Simulation summary

formula  symmetry  theory  result
ScCdBaF7  Cmcm  DFT (r2SCAN)  r2SCAN-calculated gap in the absence of spin-orbit effects 5.74 eV
Cu15Ga4Si  P4/mmm  DFT (r2SCAN)  ρλ along the worst axis 10.2 ×10⁻¹⁶ Ω m²
Ni2Zr  Cmcm  DFT (r2SCAN)  partial DOS of Zr 4d states at E_F per eV and Zr atom 0.94; partial DOS of Ni 3d states at E_F per eV and Ni atom 0.51
Cs3SbBr2F6  C2/m  r2SCAN shifted to the HSE06 gap  refractive index for 589 nm light polarised parallel to the a-axis 1.47; n (E ∥ b, λ = 589 nm) 1.48; refractive index at 589 nm for light polarized along c 1.49
Sr2YbI6  P-31m  r2SCAN+rVV10  Yb 5d orbital occupancy per atom 1.4; Yb 4f orbital occupancy per atom 14; DOS-weighted average of E − E_VBM over occupied Yb 4f states -0.03 eV; I 5p orbital occupancy per atom 5.6; DOS-weighted average of E − E_VBM over occupied I 5p states -4.18 eV
Sc8GeP3Te4  R-3m  DFT (r2SCAN)  P 3p orbital occupancy per atom 4.1; centroid of the occupied P 3p PDOS (E_F = 0) -3.46 eV; Te 5s orbital occupancy per atom 1.7; centroid of the occupied Te 5s PDOS (E_F = 0) -12.24 eV; Te 5p orbital occupancy per atom 4.7; centroid of the occupied Te 5p PDOS (E_F = 0) -3.85 eV
CuRhNi2  P4/mmm  DFT (r2SCAN)  400–700 nm absorption cross section per volume of a sphere in water in the small-particle limit 13 μm²/μm³; 700–1350 nm absorption cross section per volume of a sphere in water in the small-particle limit 2.6 μm²/μm³
CrBa2HO3  Immm  DFT (r2SCAN)  volume 14.7 Å³ per atom
Al2AgMg3Y3  P-62m  DFT (r2SCAN)  width of the photon-energy range with hyperbolic dispersion 0.00 eV; average imaginary part of the interband relative permittivity (800–2500 nm) 38
In5Co2Sr  Immm  DFT (r2SCAN)  mean Bader atomic volume of strontium 21.2 Å³; mean Bader atomic volume of cobalt 18.1 Å³; mean Bader atomic volume of indium 24.9 Å³
C18H17BrO2S  P-1  r2SCAN+rVV10 shifted to the HSE06 gap  refractive index at 589 nm at 38° to the c axis 1.71; index of refraction at 589 nm along a principal axis tilted 51° from b 1.89; index of refraction at 589 nm along a principal axis tilted 39° from b 1.98
BiSb  R3m  r2SCAN+rVV10  ε′(633 nm) -15; ε″(633 nm) 55
Ti4Zn2N  Fd-3m  DFT (r2SCAN)  plasma frequency 1.56 eV; rms Fermi velocity ⟨v_F²⟩^(1/2) 1.26 ×10⁵ m/s; ρλ 29.7 ×10⁻¹⁶ Ω m²
Bi2Pd9Sb  P4/mmm  DFT (r2SCAN)  unscreened intraband plasma energy 4.23 eV; minimum unscreened ħω_p over polarizations 4.00 eV; lowest plasmon frequency 13.59 eV; plasmonic figure of merit −ε′/ε″ at 633 nm 0.21; α_s (opaque sample) 39 %; daylight transmission at 10 nm thickness 16 %
LaRhIrSb2  P4/nmm  DFT (r2SCAN)  average net Bader charge per La atom 1.61 e; average net Bader charge per Rh atom -0.68 e; average net Bader charge per Ir atom -1.33 e; average net Bader charge per Sb atom 0.20 e
Mn2WHf  P4/mmm  DFT (r2SCAN)  ε′(633 nm) 16; ε″(633 nm) 37